First-principles data

crystal & space group & functional & shear modulus of elasticity [GPa] & tensile modulus [GPa] \\
\hline
AlZnSbTe & No. 25 & r2SCAN+rVV10 & 28 & 71 \\
SrCdSi & F-43m & r2SCAN+rVV10 & 19 & 51 \\